Computed values

triclinic C28H28N2O8 (P-1, triclinic); r2SCAN+rVV10; zz component of the N electric-field-gradient tensor in its principal axis system: -7.05 ×10²¹ V/m²; asymmetry parameter η of the N EFG tensor: 0.09; unsigned quadrupole coupling constant (QCC) of N: 3.48 MHz; highest N NQR frequency: 2.69 MHz
hexagonal AlCuMg2 (P6_3/mmc, hexagonal); r2SCAN; formation energy from the elements: -0.08 eV atom⁻¹
monoclinic Rb5P4 (C2/m, monoclinic); r2SCAN+rVV10; total magnetic moment per atom: 0.00 Bohr magnetons per atom
Ra3CaTa2O9 (P-3m1); r2SCAN; energy above the ground-state hull: 0.0 meV/atom; atomisation energy per atom: 6.47 eV atom⁻¹; D_calc: 8.91 g/cm³; E_form (SOC): -3.272 eV atom⁻¹
monoclinic Ba6Te3SeS2 (C2/m, monoclinic); r2SCAN+rVV10; average volume per atom: 38.2 A^3/atom
C6H12Cl2CuN4O4 (P21/c); r2SCAN+rVV10; NV (300 K): 1.1e+21 cm⁻³; E(VB) − E(VB−1) in the spin channel of the valence-band maximum: 0.00 eV; energy separation between the spin-up and spin-down valence-band maxima: 0.37 eV
hexagonal Ge2Sb2Te5 (P-3m1); HSE06; calculated lowest direct bandgap: 0.57 eV; calculated electronic band gap Eg with SOC included: 0.22 eV; calculated smallest same-k valence-to-conduction gap with SOC: 0.22 eV; vs expt.: optical gap = 0.5 eV (hexagonal)
monoclinic Sb6O13 (P2_1/m, monoclinic); r2SCAN; calculated smallest same-k valence-to-conduction gap with SOC: 2.20 eV
trigonal UHgTlBr6 (P-31c, trigonal); r2SCAN+U; formation energy from the elements: -1.12 eV atom⁻¹
orthorhombic Np2RhRbS4 (Cmcm, orthorhombic), 237Np Mössbauer effect; r2SCAN; δIS (Np, rel. to NpAl2): 16 mm/s
tetragonal Zn2Rh4HfMg (P4/mmm, tetragonal); r2SCAN; formation energy from the elements: -0.72 eV atom⁻¹
tetragonal AgPd3Ti8 (P4/mmm, tetragonal); r2SCAN; absorptive part of the interband relative permittivity at 3 eV: 11; absorptive part of the interband relative permittivity at 5 eV: 9.7